Simulation summary

ordered Sc0.6In0.2Ga0.2N in Cm, monoclinic was studied in LDA (VWN) (remark: doubtful: it includes the strain energy of another functional's geometry), where its ΔE_mix vs. C2/m Sc3In2N5 and C2/m Sc3Ga2N5 equals 9.187 meV/atom.